Calculated properties

crystal & space group & system & functional & remark & result \\
\hline
YSc$_4$In$_3$N$_8$ & C2/m & C replacing N (CN) (next to 2 In, 2 Sc and 2 Y), substitution level 1/16 & SevenNet-0 (machine-learned potential) & - & energy of substitution 2.43 eV \\
MgZrAl & P-62m & - & GGA-PBEsol & - & bulk modulus K 86 GPa \\
TaO$_2$I & Cmcm & - & TASK & - & computed minimum vertical band gap 1.709 eV \\
rhombohedral LaCuO$_3$ & - & Sb replacing Cu (SbCu), substitution level 1/8 & r²SCAN & doubtful & energy of substitution -3.08 eV \\
LaS2 & Pnma & O substituting for S (site 2 of 3), 1 in 32 & HSE & - & energy of substitution -0.70 eV \\
Mg9In2Al & P4/mmm & - & HSE12 & - & density of states within about 0.4 eV of the Fermi energy 0.330 states/eV per atom \\
SrZn5 & P6/mmm & Ga substituting for Zn (6-fold site), 1 in 30 & HSE & - & energy of substitution -0.11 eV \\
γ′-gallium(II) selenide & - & 2D sheet, 3-layer slab & PBEsol+D3 & - & cleavage energy 0.34 J/m2 \\
CdZn$_4$Se$_4$Te(100) surface & I-4m2 & 6.2 Å thick & mBEEF & - & EA 3.84 eV \\
tetragonal SrCuO$_2$ & - & Y replacing Sr (YSr), substitution level 1/8 & r²SCAN & - & energy of substitution -2.69 eV \\
In6Ga4AsP5Sb4 & C2 & - & r²SCAN & doubtful: the gap is so narrow that the bands may be inverted & CBM effective mass 0.03 m_0 \\
Hf$_2$TiSi$_2$ & C2/m & - & HSE & - & computed bandgap 0.00 eV \\